NH3* → NH2* + H* on Mo(110) precovered with 2.9 (CH3)3CN/nm² (1.75 nm² surface supercell) was studied in r2SCAN+rVV10//rev-vdW-DF2 (remark: the same calculation in rev-vdW-DF2 missed its lab check on clean surfaces' barriers; the clean surface's cell may differ in width), where its transition-state destabilisation relative to the clean surface, both energies referenced to the gas (positive = less stable) equals 0.25 eV.
Within DFT (PBEsol), YRh2 [Fd-3m] (r2SCAN structure) is found to have a ballistic conductance per unit area across the (001) plane of 0.456 ×10¹⁵ S/m², a ballistic conductance per unit area across the (110) plane of 0.449 ×10¹⁵ S/m² and a ballistic conductance per unit area across the (111) plane of 0.439 ×10¹⁵ S/m².
The band of the free N-H stretch of weakly hydrogen-bonded NH2 bonded to Hf and Si (one mode per cell) at the reacting site after the step N-H* + Hf(NEtMe)4 → N-Hf(NEtMe)3* + HNEtMe on alpha-cristobalite SiO2 (101) surface carrying 4.9 × 10¹⁴ NH2/cm² (1.6 nm² supercell) was studied in DFT (PBEsol) (remark: not checked against measurements; one of several forms of this termination; the product may have lower forms), where its surface-normal component of the infrared intensity per cell equals 22 km/mol.
Si-O bond scission in Si(CH3)3-OSiH3 (low-k SiCOH cluster model) by aqueous OH⁻ in the presence of N(CH3)4⁺ (explicit solvation by 3 extra waters, 1 molar etchant in preassociated form, associative channel) was studied in LC-ωPBE-D3(BJ)/SMD//B3LYP-D4 (remark: this method missed its lab check), where its ΔG(separated reactants → reactant complex) at 25 °C equals 24.0 kJ/mol, its relative Gibbs energy of TS1 (Si-O formation, 25 °C, separated reactants taken as zero) equals 75.2 kJ/mol, its ΔG(INT) vs. separated reactants (adduct, 25 °C) equals 55.7 kJ/mol, its G_rel(TS2) at 25 °C (Si–O bond rupture, isolated reactants = 0) equals 64.1 kJ/mol and its free energy of the product complex with respect to the isolated reactants at 25 °C equals -3.9 kJ/mol.
Within r2SCAN+rVV10 on rescaled rev-vdW-DF2 geometries, a substitutional P atom in the top layer of Rh(111) (remark: the same calculation in rev-vdW-DF2 missed its lab check on pure metals; the slab may have a lower magnetic state) is found to have a substitution energy of P for Rh (P referenced to gas-phase PH3 minus 3/2 H2, Rh to solid Rh) of -1.65 eV and a segregation energy relative to the equivalent site 4.3 Å below the surface (negative if this site is favored) of -1.41 eV.
gaseous ZrCl3(NC4H8) (name: trichloro(pyrrolidino)zirconium) was studied in ωB97X-D3(BJ), where its maximum Cl-Zr-N angle equals 108 deg.
SiMe3(NMe2) adsorbed on β-Si3N4(0001) with 6.0 OH and 6.0 NH per nm² (0.67 intact molecules per nm²) was studied in HSE06-D3//r2SCAN+rVV10 (remark: not checked against measurements; the surface is metastable, as it has a lower form), where its adsorption energy E_ads (negative = exothermic) equals -0.99 eV.
Within ωB97M-V/SMD//B3LYP-D4, the intermediate in the aqueous cleavage of the Si-O bond of Si(OH)2-O in the ring Si(OH)2O(SiH2O) (a cluster model of strained SiO2) by water (helped by H3PO4) (3 further explicit waters, etchant at 1 mol/L, associative path; at this point: adduct) is found to have a Wiberg index of the scissile Si–O bond to the leaving group of 0.54, a charge of the central Si in Knizia's intrinsic atomic orbital scheme of 1.87 e and an IAO charge on the leaving O of -1.07 e.